Simulation summary

DFT (PBEsol) predicts that In2BPSb2 [I-4m2, #119] (remark: without LO-TO splitting) has a highest phonon wavenumber at q = 0 (without LO–TO splitting) of 487 cm^-1.

MACE-MPA-0 (machine-learned potential) gives CaCu4Sn [F-43m, #216] a lowest optical-branch frequency at the BZ center (negative for an imaginary mode) of 95.18 cm^-1.